First-principles data

With PBEsol, we obtain for Cs2CuIrCl6 (space group Fm-3m) a calculated smallest direct gap of 0.239 eV.

With HSE06+D3, we obtain for C6H16O14 (space group P-1) a calculated smallest direct gap of 7.155 eV.

With rVV10, we obtain for C14H14N4O4 (space group P-1) (P = 0.5 GPa) a calculated smallest direct gap of 1.643 eV.

Calculations on K2Cd2STeSe (space group Cm) ((001) biaxial strain, ε∥ = +1.5%, ε⊥ = 0) with PBE0 yield a calculated smallest direct gap of 2.815 eV.